{"compound": "Al3CuHf3Si2", "space_group": "P-62m", "method": "SCAN+rVV10", "volume per atom [Å³/atom]": 15.8}
{"compound": "W2NiCoSb4", "space_group": "P-3m1", "method": "SevenNet-l3i5 (machine-learned potential)", "remark": "doubtful: it relaxed to a cell whose proportions differ from the given one's by over 8%", "bulk modulus [GPa]": 103}